Simulation summary

With r²SCAN, we obtain for MgPbSn2Te4 (P2/m) (ε_biax = +4.5% in the (001) plane, all other strains zero) (remark: without LO-TO splitting) an ω_max(Γ) of 140 cm-1.